Compound; Symmetry; Theory; Remark; Formation energy from the elements [eV/atom]; measured
Ca1 F1 La1 S2; P4/nmm; DFT-HSE06; -; -2.76; -
Cs2Rb2NaLi3S4; Fmm2; DFT-PBEsol; -; -1.19; -
Ag1 Li2 Na1 S4 Sr2; Cm; DFT-PBEsol; -; -1.44; -
Rh4 Ti1 Zn3; P4/mmm; PET-OMAD-S (machine-learned potential); -; -0.62; -
Al2 As1 Ga1 N2; Cm; DFT-r2SCAN; -; -0.80; -
Cu1 Ir1 Zn4; I4/mmm; DFT-HSE06; -; -0.28; -
Re1 W2; Cmmm; rVV10; doubtful: it includes the strain energy of another functional's geometry; 0.07; -
Pb4HgS3Se2; I4mm; DFT-PBEsol; -; -0.44; -
Ta1 W3; Pm-3n; DFT-PBEsol; -; 0.12; -
Ni3 Rh1 Zr8; P422; DFT-r2SCAN; -; -0.39; -
Na2PbGeTe4; I-42m; r2SCAN+rVV10; -; -0.56; -
In2 N3 Sc1; P-3m1; DFT-PBEsol; -; -0.59; -
S1 Se3 Te1 Zn5; R3m; DFT (LDA); -; -0.53; -
Br6 In2 Ra1; R3; rVV10; -; -1.40; -
N6 Nb3 Ta2 Ti1; P3m1; DFT (LDA); doubtful: it includes the strain energy of another functional's geometry; -1.57; -
O6 Ru1 Sr2 Ti1; Fm-3m; DFT-PBEsol; -; -2.59; -
Al3 Ga3 In1 P7; R3m; DFT (LDA); doubtful: it includes the strain energy of another functional's geometry; -0.47; -
Mo2IrNi; P4/mmm; RPA@r2SCAN; -; -0.13; -
Al1 Cu4 Mg3; P4/mmm; BLYP; doubtful: it includes the strain energy of another functional's geometry; -0.18; -
Al1 B8 Mo2 Ta1; P6/mmm; DFT-HSE06; doubtful: it includes the strain energy of another functional's geometry; -0.35; -
Cd1 La10 Mg1; I4/mmm; DFT-PBEsol; -; -0.06; -
Cu1 Ge1 P1 S1; R3m; PET-OMAD-S (machine-learned potential); -; -0.26; -
Hf2 N2 Se1; P-3m1; DFT-HSE06; doubtful: it includes the strain energy of another functional's geometry; -1.85; -
Ca1 Li1 Rb1 Te2; I-4m2; DFT-r2SCAN; -; -1.42; -
chalcopyrite silver thiogallate; I-42d; r2SCAN+D3(BJ)-ATM; -; -0.69; formation enthalpy -302.8 kJ/mol (298 K, EMF)
CsTaO3; R-3; revTPSS; doubtful: it includes the strain energy of another functional's geometry; -2.54; -
As1 O8 V2 Y1; I-4m2; DFT-r2SCAN; -; -2.48; -
Ag3 Sc1 Y1; Cmcm; PET-MAD-S 1.6 (machine-learned potential); -; -0.28; -
Mg1 S2 Se2 Zn3; Amm2; PET-OMAD-S (machine-learned potential); -; -0.87; -
Al1 Au1 Ta2; Cmm2; DFT-r2SCAN; -; -0.18; -
Mg2RhAu4; I4/mmm; r2SCAN+rVV10; -; -0.37; -
Ba1 La2 Mn1; R3m; DFT (LDA); doubtful: it relaxed to a cell whose proportions differ from the given one's by over 8%; 0.33; -